Task: estimate the DFT-PBE result for cubic PbTiO3 (Pm-3m) (started as Pmmm).
Answer: energy relative to the I4/m structure 39.20 meV/atom